DFT results

PBEsol ΔSCF on r2SCAN geometries gives a substitutional P impurity at the Si site paired with a substitutional Ge impurity at the Si site in beta-silicon nitride (space group P6$_3$/m) (charge -1, atom: N with 1 Si at 1.73 Å, 1 P at 1.74 Å and 1 Ge at 1.83 Å, 1.7 Å from the defect) (remark: such values missed their lab check) a core-level N 1s binding-energy shift (relative to the same site in the perfect crystal) of -0.45 eV and a core-level N 1s binding-energy shift (relative to the mean over N's sites in the perfect crystal) of -0.36 eV. HSE06 hybrid DFT gives N on O's site in amorphous InGaZnO4 (cooled at 270 K/ps) (at an O site originally bonded to Ga at 1.89 Å, Zn at 2.04 Å, Zn at 2.04 Å, Zn at 2.10 Å) (remark: a learned potential made the glass; not checked against measurements, and a related check on crystals missed; a single hole may be bound too weakly; one site in one model; may include the glass's own relaxation) a transition level below conduction band (+1/0) of 0.44 eV, a transition level below conduction band (0/-1) of 0.90 eV, a transition level above valence band (+1/0) of 1.97 eV and a transition level above valence band (0/-1) of 1.52 eV. transition-state theory on rev-vdW-DF2//r2SCAN+rVV10 (no better than guessing on published processes) gives the initial uptake of SiHCl3 with no inhibitor on bare Si(100), with buckled dimers (p(2×2)) versus dried amorphous SiO2, with strained, exposed Si and 1.4 free OH per nm² (at 10 Pa precursor) (remark: this method missed its lab check on sticking probabilities; first steps on ideal surfaces, not a film's selectivity; one patch of a glass that a learned potential made; the limits are for a further step that takes 1 s or no time; the slab has a lower form; this approach missed its lab check on selectivity; uptake on dried SiO2 may be too high) a lower limit of log10 of the uptake rate on bare Si over that on dried SiO2 (400 °C) of 0.9, a lower limit of log10 of the uptake rate on bare Si over that on dried SiO2 (500 °C) of 0.8, a lower limit of log10 of the uptake rate on bare Si over that on dried SiO2 (600 °C) of 0.2, a upper limit of log10 of the uptake rate on bare Si over that on dried SiO2 (400 °C) of 4.1, a upper limit of log10 of the uptake rate on bare Si over that on dried SiO2 (500 °C) of 4.5 and a upper limit of log10 of the uptake rate on bare Si over that on dried SiO2 (600 °C) of 3.4. r2SCAN+rVV10 gives a Pca2_1 ZrO$_2$ (110) slab in vacuum (8 cation layers) (polar axis [001], H$_2$O-covered surfaces (5 H$_2$O/37 Å² each)) (remark: not checked against measurements) a polar displacement in the film's middle as a share of the bulk's (along the bulk's direction) of 94 %, a polar displacement of the cations relative to the anions in the film's middle (in-plane magnitude) of 0.270 Å and a polar displacement of the cations relative to the anions in the film's middle (out-of-plane magnitude) of 0.000 Å. r2SCAN meta-GGA gives the Σ9 (110) twist grain boundary in fcc Cu (remark: this method missed its lab check) a grain boundary energy of 1.054 J/m² and an excess volume per area of 0.23 Å. r2SCAN with HSE06 band edges gives a substitutional Cu impurity at the Sn site in rutile tin dioxide (remark: this method missed its lab check on levels) a zero phonon line (electron capture at charge 0) of 1.82 eV, a relaxation energy (electron capture at charge 0) of 0.59 eV, a mean phonon energy (electron capture at charge 0) of 70 meV, a lower bound on the Huang Rhys factor (electron capture at charge 0) of 8.5, a classical barrier to nonradiative capture (electron capture at charge 0) of 0.64 eV and an emission width at 300 K (electron capture at charge 0) of 0.51 eV. scalar-relativistic PBE0 gives an isolated pair of neutral Mo and Re atoms (lowest electronic state found, relative to the separate atoms) (remark: not checked against measurements; lacks spin-orbit coupling, which matters here) an interaction energy (1.8 Å apart) of -0.697 eV and an interaction energy (2 Å apart) of -2.133 eV. r2SCAN meta-GGA predicts that a substitutional Ir impurity at the Hf site in baddeleyite-type hafnium oxide (spin-polarized, total moment 1 μB at charge state -4 and 0 μB at charge state -5, not the lowest-energy structure but a metastable one at charge state -5) (remark: one charge is never the lowest (negative U); an unsure charge correction; the host also self-traps holes; such values missed their lab check) has an emission width at 0 K (hole capture at charge -5) of 0.49 eV. r2SCAN-D4//ωB97X-D3(BJ) predicts that gaseous HfCl2(NH3) (name: amminedichlorohafnium) (remark: not checked against measurements) has a vertical ionization energy of 6.33 eV, an adiabatic ionization energy of 5.67 eV, a vertical electron affinity of 0.56 eV, an adiabatic electron affinity of 0.57 eV and an anion vertical detachment energy of 0.75 eV. HSE06 on r2SCAN geometries predicts that an O atom (of a hydroxyl; neighbours Zn at 2.02 Å (which has 4 O), In at 2.20 Å (6 O), In at 2.26 Å (6 O); H at 1.002 Å; 1.0 Å from the defect) at interstitial H (charge -1; as a hydroxyl; nearest metals Zn at 2.4 Å, Zn at 2.7 Å, In at 2.7 Å, In at 2.7 Å and In at 2.8 Å) in a-InGaZnO (In:Ga:Zn = 1:3:6) (remark: such values missed their lab check; a learned potential made the glass; metals trap two of the electrons, and in HSE06 such forms are almost never as stable as charge +1; includes a lasting rearrangement of the glass; the sign means little, as η is near 1) has a quadrupole coupling C_Q of ¹⁷O of -4.14 MHz and a field-gradient asymmetry η of 0.92. PBE0-D3(BJ)//ωB97X-D3(BJ) gives the gas-phase dissociative ionization e⁻ + TaI5 → TaI4 + I⁺ + 2 e⁻ (remark: not checked against measurements; includes a large, rough spin-orbit shift) a thermochemical threshold energy at 0 K of 12.38 eV. transition-state theory on r2SCAN+rVV10 predicts that the reaction TiCl4 → TiCl3* + Cl* at a full inhibitor layer of bis(dimethylamino)dimethylsilane (bound by SiMe2(NMe2)2 → SiC6H17N2* + ½ H2; 1.9 per nm²), less one molecule per cell, on clean Ru(0001) surface (1.57 nm² supercell, gas pressure 10 Pa) (remark: not checked against measurements; with estimated vibrations) has a Arrhenius activation energy of the reaction from the adsorbed state (250 °C) of 0.17 eV, a log10 of the prefactor of the reaction from the adsorbed state in s⁻¹ (250 °C) of 13.1, a log10 of the rate constant of the reaction from the adsorbed state in s⁻¹ (250 °C) of 11.5, a log10 of the reverse rate constant in s⁻¹ (250 °C) of 9.6 and a log10 of the forward rate per site in s⁻¹, ignoring the reverse reaction (250 °C) of 4.2. optB88-vdW//rev-vdW-DF2 predicts that CH$_3$N(C)CH$_3$* → N(CH$_3$)$_2$* + C* on Al/Ni-terminated NiAl(110) (remark: not checked against measurements) has a reaction energy (each species adsorbed separately) of 0.12 eV. ωB97M-V//ωB97X-D3(BJ) gives the dissociation of In(NH$_2$)⁺ into In⁺ and NH$_2$ in the gas phase (remark: not checked against measurements) a dissociation energy at 0 K of 0.90 eV. optB88-vdW on rev-vdW-DF2 geometries predicts that an ordered monolayer of the alkyne C20H38 (R-C≡CH → RCC* + ½ H2, R = octadecyl) on bare W(110) surface (molecular coverage 3.54 nm⁻², 1 per periodic cell) (remark: not checked against measurements) has a reaction energy per molecule (from the uncoated surface and the gas, negative if favourable) of -5.67 eV. ωB97M-V/SMD//B3LYP-D4 with 12 explicit outer waters predicts that aqueous-phase [In(NH$_3$)$_2$(H$_2$O)$_4$]3+ (singlet octahedral complex) has a total intrinsic atomic orbital charge on the outer waters of 0.64 e. r2SCAN+rVV10 gives a MgO(100) slab with 11.4 HCl per nm² adsorbed on its originally bare surface (in-plane supercell area: 1.41 nm2) (remark: a rebuilt layer, which a real surface needn't reach) a mean Bader charge before the modification (lifted surface Mg bonded to 5 Cl of the added atoms) of 1.74 e and a mean Bader charge after the modification (lifted surface Mg bonded to 5 Cl of the added atoms) of 1.74 e. ωB97M-V//PBE0-D3(BJ) gives the gas-phase reaction Al(CH3CH(CH2)CH3)2(iPr-amd) → Al(CH3CH(CH2)CH3)(iPr-amd)(CH3) + CH3CHCH2 (iPr-amd: N,N'-diisopropylacetamidinate) (remark: not checked against measurements) a reaction enthalpy at 298 K of 81.7 kJ/mol. LC-ωPBE-D3(BJ)/SMD//B3LYP-D4 with no outer waters predicts that [HfF$_3$(OH)$_3$]²⁻(aq) + HF(aq) ⇌ [HfF$_4$(OH)$_2$]²⁻(aq) + H$_2$O (remark: not checked against measurements, and ωB97M-V/SMD's mean absolute error on binding constants is 8.1 log units) has a log10 of the equilibrium constant at 25 °C of 14.1. ωB97X-D3(BJ) gives gaseous BFI2 (name: fluorodiiodoborane) a harmonic wavenumber (mode 1 of 6 in ascending order) of 117 cm-1, a harmonic wavenumber (mode 2 of 6 in ascending order) of 268 cm-1, a harmonic wavenumber (mode 3 of 6 in ascending order) of 354 cm-1, a harmonic wavenumber (mode 4 of 6 in ascending order) of 421 cm-1, a harmonic wavenumber (mode 5 of 6 in ascending order) of 798 cm-1 and a harmonic wavenumber (mode 6 of 6 in ascending order) of 1314 cm-1. ωB97X-D3(BJ) gives gaseous Sb(SH)3⁺ (doublet, cation of: tris(sulfanyl)antimony) a shortest Sb-S distance (center to ligand) of 2.349 Å, a longest Sb-S distance (center to ligand) of 2.470 Å, a smallest S-Sb-S angle of 69 degrees and a largest S-Sb-S angle of 97 degrees. HSE06 ΔSCF on r2SCAN geometries gives an O atom (neighbours Zn at 1.95 Å (which has 3 O), Zn at 1.99 Å (4 O), In at 2.07 Å (4 O); 2.84 Å from the defect) at an O vacancy holding one H (charge +1; as H on metal; the missing O was bonded to 1 In, 1 Ga and 2 Zn; nearest metals Zn at 2.0 Å, Zn at 2.0 Å, Ga at 2.2 Å, In at 2.9 Å and Zn at 3.1 Å) in a-InGaZnO (In:Ga:Zn = 2:1:2) (remark: not checked against measurements; a learned potential made the glass; includes a lasting rearrangement of the glass; without the cell's charged background, about 0.2 eV higher per unit of positive charge) a core-level O 1s binding-energy shift (relative to its element's mean in the defect-free film) of 0.34 eV. DFT (PBEsol) gives a rutile cell of 8 TiO$_2$ formula units with 1 Ti replaced with La and 1 Li inserted interstitially (most stable configuration found, cell and ions fully relaxed, P1 symmetry, ideal rutile axes (a ≤ b)) (remark: not checked against measurements; the rutile cell is partly reconstructed; undoped rutile TiO2 comes out much too soft; includes local shifts around the defects) a mean polar displacement of Ti along a of 0.061 Å, a mean polar displacement of Ti along b of 0.093 Å and a mean polar displacement of Ti along c of 0.033 Å. ωB97M-V//ωB97X-D3(BJ) gives the gas-phase ion-pair formation e⁻ + ZnEt(iBu) → ZnEt⁻ + iBu⁺ (rearranged) + e⁻ (remark: not checked against measurements) a thermochemical threshold energy at 0 K of 8.52 eV.